Within PBEsol, ZrHfTiPdSi₄ (Pm, No. 6) (1 + 1 superlattice) is found to have a mean separation ⟨d⟩ between titanium and its 7 closest neighbors of 2.623 Å and a mean separation ⟨d⟩ between hafnium and its 7 closest neighbors of 2.755 Å.